Computed values

formula; space group; system; functional; lattice thermal conductivity within one 100 nm grain (a) [W/(m K)]; lattice thermal conductivity within one 100 nm grain (b) [W/(m K)]; lattice thermal conductivity within one 100 nm grain (c) [W/(m K)]
Pr₃WO₆(BO₃); P6₃; absolute temperature 600 K; r²SCAN; 1.3; 1.3; 1.4
InGaSeS2; Cmc21; at 300 K; r²SCAN+rVV10; 4.0; 0.50; 3.1
LaAuO₂; Immm; absolute temperature 300 K; r²SCAN; 4.4; 4.2; 7.1
Bi6TeO12; R-3; at 600 K; r²SCAN+rVV10; 1.1; 1.1; 1.8
BaCaVO(PO4)2; P21/c; at 600 K; r²SCAN+U; 0.96; 0.98; 1.0
Sr₃CoRuO₆; C2/c; absolute temperature 300 K; r²SCAN+U; 2.7; 2.2; 2.4
MgGa₂SnAs₄; I4̄2m; absolute temperature 300 K; r²SCAN+rVV10; 6.7; 6.7; 5.7
Ti3O5; C2/m; at 300 K; r²SCAN+U; 4.7; 10; 4.3